Simulation summary

| compound | space group | system | theory | result | measured |
|---|---|---|---|---|---|
| LuAl₃Se₆ | C2/m | - | r²SCAN+rVV10 | theoretical density 4.77 g/cm3; energy relative to competing phases 40 meV/atom; energy of cohesion 4.43 eV per atom | - |
| Eu₂AsH₂ | P-3m1 | - | r²SCAN | theoretical density 6.22 g/cm3; energy relative to competing phases 71 meV/atom; energy of cohesion 3.28 eV per atom; N(EF) 0.91 per eV per atom | - |
| NiVSe | Pnma | without spin polarization | PBE | theoretical density 7.81 g/cm3; energy of cohesion 4.37 eV per atom; N(EF) 1.18 per eV per atom | - |
| Na₃VO₄ (sodium orthovanadate) | Pmn2₁ | - | PBE | theoretical density 2.49 g/cm3; energy relative to competing phases -105 meV/atom; energy of cohesion 4.81 eV per atom | Na3VO4 (cubic): density = 2.722 g/cm³ |
| Y₆NiI₁₀ | P-1 | - | PBE | theoretical density 4.70 g/cm3; energy relative to competing phases -11 meV/atom; energy of cohesion 3.76 eV per atom | - |
| Ba₂IrH₅ | P4/nmm | - | r²SCAN | theoretical density 5.98 g/cm3; energy relative to competing phases 1 meV/atom; energy of cohesion 3.53 eV per atom | - |
| Tm2S3 | R-3c | - | PBE | theoretical density 5.89 g/cm3; energy relative to competing phases 20 meV/atom | Tm2S3 (Ho2S3 type, P21/m): density = 6.27 g/cm³ |
| Cs₂Ag₂GeS₄ | Fddd | - | r²SCAN+rVV10 | theoretical density 4.03 g/cm3; energy relative to competing phases 100 meV/atom; energy of cohesion 3.42 eV per atom | - |
| KTlTi₂S₄ | R-3m | - | r²SCAN | theoretical density 4.58 g/cm3; energy relative to competing phases 60 meV/atom; energy of cohesion 4.40 eV per atom; N(EF) 0.43 per eV per atom | - |
| Eu₂AlH₆Cl | P-3m1 | - | r²SCAN | theoretical density 4.32 g/cm3; energy relative to competing phases 117 meV/atom; energy of cohesion 3.03 eV per atom | - |
| Pd₂VSn | I4/mmm | - | r²SCAN | theoretical density 9.78 g/cm3; energy of cohesion 4.43 eV per atom; N(EF) 0.533 per eV per atom | - |
| ordered SbTe₀.₅Se₀.₅ | P3m1 | - | r²SCAN+rVV10 | theoretical density 6.18 g/cm3; energy relative to competing phases 9 meV/atom; energy of cohesion 2.87 eV per atom | - |